Task: estimate the r2SCAN result for monoclinic AlGaCu2Se2S2 (space group C2).
Answer: ρ 4.62 g/cm^3, energy above the lowest-energy combination of other phases 30 meV atom⁻¹ and atomisation energy per atom 3.89 eV/atom

Task: estimate the the study of adsorption in HSE06+D4 (starting from r²SCAN's structures) result for a tetragonal AuW2Ta(0 0 1) slab (space group P4/nmm).
Answer: H* adsorption energy ΔE_ads (hybrid DFT, HSE06+D4) -0.29 eV

Q: What does r2SCAN give for hexagonal Au2Mn2OS3 (space group P-6m2)?
A: The atomic volume is 17.7 Å3/atom.

Task: estimate the r²SCAN+rVV10 result for TlInW2O8 (space group P-3m1).
Answer: atomic volume 18.1 Å3/atom

Q: What does r²SCAN+rVV10 give for GeSiO4 (space group P3121)?
A: The calculated smallest direct band-gap energy Eg,dir is 5.35 eV.

Task: estimate the r2SCAN result for orthorhombic Re2Mo3W3Si16 (space group Pmmm).
Answer: magnetization M 0.00 Bohr magnetons per atom

Task: estimate the r²SCAN+D4 result for monoclinic tantalum ditelluride (space group C2/m).
Answer: mean specific surface energy of the Wulff polyhedron 0.31 J/m^2, Wulff area ratio A_{hkl}/A_total for the dominant form 50 %, degree of flatness of the equilibrium particle shape 2.53, elongation ratio of the Wulff shape 1.04, Wulff shape sphericity Ψ 0.77 and ΔEf (5 nm particle) -0.350 eV/atom

Q: What does LDA give for LaThNiN (space group Cmcm)?
A: The ρ is 10.02 g/cm^3 and the DOS(EF) is 0.76 per eV per atom.

Q: What does r2SCAN give for double perovskite OsNiLa2O6?
A: The G-modulus is 57 GPa and the Young's modulus is 154 GPa.

Task: estimate the HSE06 result for Tl2WO6 (space group P2/c).
Answer: atomic volume 13.2 Å3/atom

Task: estimate the r²SCAN+rVV10 result for CaHf2N3 (space group P63/mmc).
Answer: specific surface energy of the easiest face in its most favourable termination 1.79 J/m^2 and work function of the most stable termination of the lowest-energy surface 3.50 eV

Q: What does r2SCAN give for TbNb4S8 (space group P63/mmc) (remark: 4f moments left out; the magnetic order is undecided)?
A: The largest local moment is 0.08 μB, the spontaneous magnetization is 0.02 T, the abs((N_↑ − N_↓)/(N_↑ + N_↓)) at EF is 23 % and the ferromagnetic stabilization energy relative to the lowest competing magnetic order is 2 meV per magnetic atom.

Task: estimate the r²SCAN+rVV10 result for cubic Pd11Ge2Te2 (space group Fd-3m).
Answer: atomic volume 15.7 Å3/atom

Q: What does r2SCAN give for trigonal Bi2Zr2N (space group P-3m1)?
A: The atomic volume is 22.5 Å3/atom.

Q: What does HSE06 give for rhombohedral TaBa3As3Se (space group R3m)?
A: The calculated smallest direct band-gap energy Eg,dir is 1.19 eV.

Task: estimate the r²SCAN+rVV10 result for chalcopyrite CdSnAs2 (space group I-42d).
Answer: atomic volume 28.0 Å3/atom